Computed values

InAs (110) surface, otherwise clean, reaction Ga(CH3)2* → GaCH3* + CH3* (decomposition of an adsorbed fragment; the group's CH3 moves to a surface In atom that is bonded to its site, and its Ga atom bonds to a surface As atom that is two bonds from its site) at two bonded surface atoms (In-CH3 and As-Ga(CH3)2), 1.57 nm² cell by r2SCAN+rVV10 → bond distance of the new C-In bond in the product state 2.17 Å, bond distance of the new Ga-As bond in the product state 2.48 Å